Calculated properties

HSE06 predicts that orthorhombic Ca2PtO4 (Cmmm) (at 3 gigapascals) has a volume per atom of 14.1 Å3/atom.
MACE-MPA-0+D3(BJ) (machine-learned potential) predicts that orthorhombic In4P2BiSb (Pmm2) (-1.5% axial strain in the [100] direction) has a volume per atom of 30.8 Å3/atom.